Computed values

DFT (r2SCAN) run on amorphous gallium-zinc oxide (5:1 Ga:Zn), Ga atom (bonded to 5 O; 3.27 Å from the defect) (the lower in coupling of 2 such) at an O vacancy (charge 0; the missing O was bonded to 3 Ga; nearest metals Ga at 1.5 Å, Ga at 1.5 Å, Ga at 2.4 Å, Ga at 2.9 Å and Ga at 3.3 Å) (remark: such values missed their lab check; a learned potential made the glass) finished: quadrupole interaction constant C_Q of the ⁷¹Ga nucleus = 13.6 MHz, η (EFG) = 0.20